According to TASK, the (110) surface of CoAgAl2 (Fm-3m) (6.4 Å film) has a density of electronic states g(E) within roughly 0.2 eV on either side of the Fermi level of 0.477 states/eV per atom.